Ca4AgAuN2 (C2/m), 2 + 2 superlattice
functional: SG4
formation energy: -0.65 eV per atom

Ga2AlInSe2S2 (P3m1), 1 + 1 superlattice
functional: HSE06+D3
calculated band gap Eg: 2.14 eV

tetragonal scandium selenide ScSe2 (P4/nmm, no. 129)
functional: DFT (r2SCAN)
ρ: 5.500 g/cm3
average nearest-neighbour interatomic distance: 2.791 Å
lattice constant a: 3.937 Å
c-axis length: 7.905 Å
avg. distance from Sc to its 9 NNs: 2.895 Å

orthorhombic CoInNiPdSb (Pmc2_1, no. 26), (2+2) SL
functional: PET-OMat-S (machine-learned potential)
formation energy: -0.16 eV per atom

tetragonal gadolinium molybdenum oxide Gd2MoO2 (I4/mmm, no. 139)
functional: SevenNet-0 (machine-learned potential)
V/N: 20.4 Å³/atom

tetragonal Ca-Li-Cd-Ga compound Ca2LiCdGa6 (P-4m2, no. 115), (1+1) SL
functional: HISS
calculated band gap Eg: 0.00 eV

Y6PdPtZn4 (Pmmm), 1 + 1 superlattice
functional: DFT (r2SCAN)
avg. distance from Pt to its 8 NNs: 3.012 Å

cubic Ti-Pt compound Ti3Pt (Pm-3m, no. 221)
functional: hybrid DFT (HSE06)
remark: doubtful: it includes the strain energy of another functional's geometry
formation energy: -0.54 eV per atom

hexagonal NbS2Se2W (P-6m2, no. 187), (2+2) SL
functional: r2SCAN+D3(BJ)
formation energy: -0.95 eV per atom

CrFeGe2 (Fm-3m)
functional: MACE-MPA-0 (machine-learned potential)
arithmetic mean of the Voigt and Reuss shear moduli: 15.25 GPa
Hill-averaged Young's modulus: 42.98 GPa
elastic stiffness constant C11: 122.0 GPa
elastic stiffness constant C12: 56.85 GPa
elastic stiffness constant C44: 8.67 GPa
highest Γ-point phonon frequency of the simulation cell: 149.1 cm^-1

orthorhombic AgAsIn3SbSe2 (Pmm2, no. 25), (3+3) SL
functional: PET-OMAD-S (machine-learned potential)
formation energy: -0.23 eV per atom

manganese gallium selenide Mn2Ga2Se5, nanosheet, 2L, parallel orientation, Se eclipsing Se
functional: BEEF-vdW
DOS within ~0.2 eV of EF: 0.206 states/eV per atom
largest atomic spin magnetic moment: 4.290 μB